First-principles data

Within DFT (PBE), the (110) facet of Hf2RhV (P4/mmm) (4.5 Å thick film) (remark: doubtful: it includes the strain energy of another functional's geometry) is found to have a specific surface energy of 1.81 J m-2.
Within PET-OMAD-S (machine-learned potential), the (100) facet of SSiZr (P4/nmm) (5.3 Å thick film) is found to have a specific surface energy of 1.87 J m-2.
The (100) facet of O4SiTi (Pmn2_1) (5.7 Å thick film) was studied in rigid-ion Morse (force field) (remark: doubtful), where its specific surface energy equals 1.08 J m-2.
Within DFT (PBEsol), the (100) surface of GeSc2Te4 (I-4m2) (8.9 Å film) (remark: doubtful: it includes the strain energy of another functional's geometry) is found to have a specific surface energy of 0.36 J m-2.